Computed values

O solute at the Σ13(510)[001] symmetric tilt grain boundary of fcc Cu, interstitial segregant, 1.02 atoms/nm² of boundary
functional: r2SCAN
min. O-Cu interatomic distance, d$_{min}$: 1.94 Å
net atomic charge of the O solute from Bader analysis: -1.15 e
increase in normal expansion over the pure, solute-free grain boundary: 0.07 Å